DFT results

dissociation of adsorbed SiI3 into adsorbed SiI2 and I on Cu(111) by rev-vdW-DF2 (remark: this method missed its lab check; the path may rise further; only an estimate, as no saddle converged; further bonds break past the saddle) => reaction barrier measured from the adsorbed reactant 0.00 eV
wurtzite AlN (P63mc), Sr on Al's site, with the pure elements as reservoirs by HSE06 (remark: a lower state may be missing; not checked against measurements) => formation energy with the Fermi level at midgap 4.80 eV, most stable charge state with the Fermi level at midgap -1 e, formation energy at the VBM for charge state +2 5.50 eV, formation energy at the VBM for charge state +1 5.63 eV, formation energy at the VBM for charge state 0 6.30 eV, formation energy at the VBM for charge state -1 7.60 eV
indium-doped wurtzite GaN (8.33% of cation sites), (0001) film at -1% biaxial strain, one quasi-random Ga44In4N48 cell by r²SCAN+rVV10 => effective coordination number (ECN) of Ga 4.0, mean Ga bond length 1.939 Å, effective coordination number (ECN) of In 4.0, mean In bond length 2.103 Å, effective coordination number (ECN) of N 3.9, mean N bond length 1.947 Å
amorphous Si3N4 with 4.3 NH2 and 4.3 NH per nm², tricarbonyl(2,3-dimethylbutadiene)ruthenium adsorbed on a full inhibitor layer of acetic acid (bound by AcOH + NH2* → C2H3O2* + NH3; 4.3 per nm²), 1.16 nm² cell by r²SCAN+rVV10 (remark: not checked against measurements; one patch of a glass that a learned potential made; the slab has a lower form) => molecular adsorption energy (negative if bound) -0.73 eV
bare TiSi2 (001) substrate (C54 phase), surface Ti atom (bonded to 8 Si, and to Cl of the adsorbate; 0.1 Å above the adsorbate-free surface's top heavy atom) beside reacted ClF3 (split into Cl (on Ti) and 3 × F (on Ti)), coverage 0.64 per nm² by r²SCAN ΔSCF on r²SCAN+rVV10 geometries (remark: its lab check passed, but had no case like this; the thin slab distorts; the surface is metastable, as it has a lower form; other products may be lower) => Ti 2p3/2 CLS relative to the substrate component 0.97 eV, initial-state contribution to the Ti 2p3/2 core-level shift relative to the substrate peak 1.23 eV, relaxation contribution to the Ti 2p3/2 chemical shift with respect to the substrate peak -0.26 eV
Cl-terminated Si0.5Ge0.5(100)-(2×1) surface with one Cl per dimer atom, etch step Cl2(g) → Cl (held as an anion, near the surface but with no covalent bond to it) + Cl (on the site's own Si and its neighbour Ge), with the surface's Si-Ge (the named bond) parted (the first reaction of Cl2 near the Si-Ge dimer bond of (*Ge)(*GeCl)(*Si)SiCl), 1.22 nm² cell by RPBE//r²SCAN+rVV10 (remark: r2SCAN+rVV10 missed its lab check on barriers; another bond may react more easily; one random arrangement of the alloy) => activation energy from the adsorbed state 0.99 eV, transition state energy with respect to the separated reactants 1.11 eV, Eb,rev 0.41 eV, max_(i<j) (Ej − Ei) along the reaction path 1.11 eV
aqueous cleavage of the Si-O bond of Si(OSiH3)2(CH3)-OSiH3 (a cluster model of a low-k organosilicate) by acetic acid, 3 further explicit waters, etchant at 1 mol/L, an alternative to the lowest path found, associative path by ωB97M-V/C-PCM//B3LYP-D4 (remark: this method missed its lab check) => activation free energy at 25 °C (largest rise from the reactants or any earlier minimum) 116.8 kJ/mol
Cu on Zr's site in amorphous Zr41Si11N48, mean over sites by r2SCAN (remark: not checked against measurements; a learned potential made the glass) => site-substitution energy against elemental bulk Cu and Zr 3.55 eV